formula & space group & functional & remark & result \\
\hline
ZrPd5Si (zirconium palladium silicide) & P4/mmm, tetragonal & r2SCAN meta-GGA & - & elastic constant (C11) 250 GPa; elastic constant (C12) 161 GPa; elastic constant (C13) 137 GPa; elastic constant (C33) 280 GPa; elastic constant (C44) 67.5 GPa; elastic constant (C66) 88.9 GPa \\
PrPdSb & P63/mmc & r2SCAN meta-GGA & - & elastic constant (C11) 163 GPa; elastic constant (C12) 96.3 GPa; elastic constant (C13) 55.0 GPa; elastic constant (C33) 102 GPa; elastic constant (C44) 35.9 GPa \\
Ca2ZnBiSb (calcium zinc bismuth antimonide) & Pmmn, orthorhombic & r2SCAN+rVV10 & - & elastic constant (C11) 96.0 GPa; elastic constant (C12) 23.2 GPa; elastic constant (C13) 26.8 GPa; elastic constant (C22) 64.3 GPa; elastic constant (C23) 25.6 GPa; elastic constant (C33) 68.4 GPa \\
Co2Ge3 (cobalt germanide) & C2/c, monoclinic & r2SCAN meta-GGA & - & elastic constant (C44) 93.7 GPa; elastic constant (C55) 116 GPa; elastic constant (C66) 61.4 GPa; elastic constant (C15) 23.4 GPa; elastic constant (C25) -14.0 GPa; elastic constant (C35) 5.2 GPa \\
SrZnZr2N4 (strontium zinc zirconium nitride) & Cmcm, orthorhombic & r2SCAN meta-GGA & - & elastic constant (C11) 375 GPa; elastic constant (C12) 76.1 GPa; elastic constant (C13) 78.0 GPa; elastic constant (C22) 336 GPa; elastic constant (C23) 85.9 GPa; elastic constant (C33) 309 GPa \\
FeGa2VO6 (iron gallium vanadium oxide) & C2/c, monoclinic & r2SCAN+U & - & elastic constant (C46) 7.9 GPa \\
Ag2NiGeS4 & P1, triclinic & r2SCAN meta-GGA & - & elastic constant (C24) -1.5 GPa; elastic constant (C25) -5.3 GPa; elastic constant (C26) 2.0 GPa; elastic constant (C34) -1.4 GPa; elastic constant (C35) -4.2 GPa; elastic constant (C36) 3.0 GPa \\
BaGe6N8 & Imm2 & r2SCAN meta-GGA & - & elastic constant (C44) 56.7 GPa; elastic constant (C55) 101 GPa; elastic constant (C66) 64.4 GPa \\
Li2SrTa2O7 & I4/mmm & r2SCAN meta-GGA & - & elastic constant (C11) 371 GPa; elastic constant (C12) 94.8 GPa; elastic constant (C13) 67.0 GPa; elastic constant (C33) 103 GPa; elastic constant (C44) 86.0 GPa; elastic constant (C66) 92.6 GPa \\
LaMgPd2Al intermetallic & I-4m2, tetragonal & r2SCAN meta-GGA & - & elastic constant (C11) 110 GPa; elastic constant (C12) 74.2 GPa; elastic constant (C13) 76.8 GPa; elastic constant (C33) 116 GPa; elastic constant (C44) 22.5 GPa; elastic constant (C66) 15.2 GPa \\
Ag2Zn3 intermetallic & C2/m, monoclinic & r2SCAN meta-GGA & - & elastic constant (C46) 2.5 GPa \\
MgAl2TeS6 & C2/c & r2SCAN meta-GGA & - & elastic constant (C44) 31.5 GPa; elastic constant (C55) 23.5 GPa; elastic constant (C66) 24.7 GPa; elastic constant (C15) -0.8 GPa; elastic constant (C25) -3.3 GPa; elastic constant (C35) 1.5 GPa \\
CuMgScTe3 (copper magnesium scandium telluride) & P21/m, monoclinic & r2SCAN+rVV10 & elastically unstable & elastic constant (C11) 80.9 GPa; elastic constant (C12) 25.8 GPa; elastic constant (C13) 27.7 GPa; elastic constant (C22) 111 GPa; elastic constant (C23) 25.6 GPa; elastic constant (C33) 91.4 GPa \\
K2NaGaP2 & Ibam & r2SCAN+rVV10 & - & elastic constant (C44) 12.5 GPa; elastic constant (C55) 27.5 GPa; elastic constant (C66) 15.0 GPa \\
GaSiTe3 & C2/m, monoclinic & r2SCAN+rVV10 & elastically unstable & elastic constant (C44) -17.8 GPa; elastic constant (C55) 6.9 GPa; elastic constant (C66) 5.6 GPa; elastic constant (C15) 2.4 GPa; elastic constant (C25) -0.2 GPa; elastic constant (C35) -4.4 GPa \\
YMg2SnN (yttrium magnesium tin nitride) & P4/mmm, tetragonal & r2SCAN meta-GGA & - & elastic constant (C11) 147 GPa; elastic constant (C12) 71.7 GPa; elastic constant (C13) 39.1 GPa; elastic constant (C33) 209 GPa; elastic constant (C44) 74.7 GPa; elastic constant (C66) 96.9 GPa \\